Calculated properties

Calculations on the 197Au Mössbauer spectrum of LaPd4Au2 in I4/mmm with r2SCAN yield a Mössbauer quadrupole splitting of gold of -0.83 mm/s, an electric field gradient (EFG) Vzz at gold nuclei of -7.84 ×10²¹ V/m² and a quadrupole asymmetry parameter for gold of 0.00.